[hybrid DFT (HSE06)] tetragonal Al₂AgTi (P4/mmm, no. 123), Ti_Ag⁰ defect, 32-site supercell, all Δμ = 0 relative to the elemental phases (remark: doubtful: it includes the strain energy of another functional's geometry): energy of formation = 0.19 eV